Computed values

With HSE06 on r2SCAN geometries, we obtain for an In atom (bonded to 4 O; 2.91 Å from the defect) at interstitial H (charge +1; as a hydroxyl; nearest metals Zn at 2.3 Å, In at 2.6 Å, In at 2.6 Å, Zn at 2.6 Å and In at 2.9 Å) in amorphous InZnO_x (In/Zn = 2/1) (remark: such values missed their lab check, which had only other elements; a learned potential made the glass) a quadrupole coupling constant C_Q of ¹¹⁵In of -201 MHz. With PW6B95-D3(BJ)//ωB97X-D3(BJ), we obtain for gas-phase SiH4 activation by MoI4 through oxidative addition to yield MoH(SiH3)I4 (remark: the same calculation in ωB97M-V missed its lab check on transition metals' reaction enthalpies; a species has a lower, rearranged form) a ΔH_rxn at 298 K of 129.6 kJ/mol. With r2SCAN with semicore states, we obtain for an O atom (bonded to 1 Ga and 2 Zn at 1.81 to 1.98 Å) in InGaZnO4 in a low-density amorphous state at 4.75 g/cm³ (undefected host, quenched structure no. 1) (remark: such values missed their lab check; a learned potential made the glass) a ¹⁷O NMR quadrupolar coupling parameter C_Q of 5.22 MHz. With r²SCAN, we obtain for a W atom (bonded to 2 O at 2.14 Å and 9 W at 2.64 to 3.20 Å; in the electrode's outer plane) in a stack of a-SiO2 between two W(110) contacts (1.8 extra O/nm²) (remark: one small model of the interface; the stack has a lower, rebuilt form) a ground-state QTAIM charge of W of 0.47 e. With r²SCAN, we obtain for shear displacement of 1/2[1-10] across the (111) slip plane in ZnS (F-43m) (shuffle set, 2% biaxial tensile strain in the slip plane) (remark: not checked against measurements) an unstable stacking fault energy γ_usf with in-plane relaxation also allowed of 883 mJ/m² and a u_max/u_slip on the γ-line, relaxed both normal to the plane and sideways of 0.5. With ωB97M-V/SMD//B3LYP-D4 with no outer waters, we obtain for the aqueous conversion of [SiO(H2SiO4)(OH)2]²⁻ (tetrahedral, singlet, ligand bound by 1 O, protonated at O ×2) to [Si(H2SiO4)(OH)4]²⁻ (trigonal bipyramidal, singlet, ligand bound by 1 O, protonated at O ×2) (balanced by liquid water; ligand, in any protonation state: silicate) (remark: not checked against measurements) a Gibbs energy change under standard-state conditions at 25 °C of 22.5 kJ/mol. Calculations on formation of cyclo[CH2CH2CH2CH2CHCH]* and H* from cyclo[CH2CH2CH2CH2CH2CH]* on the Rh(211) facet with harmonic transition-state theory on r2SCAN+rVV10//rev-vdW-DF2 (remark: the same calculation in rev-vdW-DF2 missed its lab check on barriers; the slab's lower magnetic state isn't used) yield a log10 kf(200 °C) in s⁻¹ of 12.9, a log10 kf(300 °C) in s⁻¹ of 13.0, a log10 kf(400 °C) in s⁻¹ of 13.0 and a base-10 logarithm of the per-site reverse rate constant in s⁻¹ at 300 °C and unit coverages of 5.9. With rev-vdW-DF2, we obtain for the reaction CH2NCC* → CH2* + CCN* on Ni/Si-terminated NiSi(111) a dTS(N-C), breaking bond of 2.16 Å, an imaginary frequency of the transition state (magnitude, rigid slab) of 365 cm-1, a net QTAIM charge on the adsorbate in the transition state of -2.12 e and a zero-point vibrational energy correction to the forward reaction barrier of -0.11 eV. With r2SCAN on r2SCAN+rVV10 geometries, we obtain for a C atom (bonded to 2 H and 2 C; 0.3 Å above the adsorbate-free surface's top heavy atom) of intact adsorbed BuSH on am-HfO2 with a surface OH concentration of 6.7 per nm² (adsorbed at an areal density of 0.84/nm²) (remark: one small patch, and a learned potential made the glass) a ground-state QTAIM charge of C of 0.07 e, a QTAIM charge of C in the presence of the core hole, including the hole's charge of -1.07 e and a Bader electrons gained by the adsorbate upon core-hole creation (overestimates the charge transfer) of 0.10. With r2SCAN+rVV10, we obtain for HCl adsorbed on Si(100)-(2×1), with one NH2 and one H on each dimer, and every NH2 on the same side of the row (coverage 0.85 per nm², intact) (remark: not checked against measurements; at best metastable, as a reacted form is lower in r2SCAN+rVV10) an adsorption energy (negative if bound) of -0.25 eV. Calculations on the reaction CuI* + H* → Cu* + HI* on Al-terminated θ-CuAl2(001) with harmonic transition-state theory on optB88-vdW//rev-vdW-DF2 (remark: the same calculation in rev-vdW-DF2 missed its lab check on barriers; a lower path, on which other bonds change too, may exist; only an estimate, as no saddle converged) yield a log10(kf/s⁻¹) at 200 °C, per site at unit coverages of -6.8, a log10(kf/s⁻¹) at 300 °C, per site at unit coverages of -3.3 and a log10(kf/s⁻¹) at 400 °C, per site at unit coverages of -0.9. With RPBE on r2SCAN geometries, we obtain for substitutional W on the Ta site in amorphous Ta2N (averaged over sites) (remark: not checked against measurements; a learned potential made the glass) a substitution energy with bulk W and bulk Ta as reference states of 1.04 eV.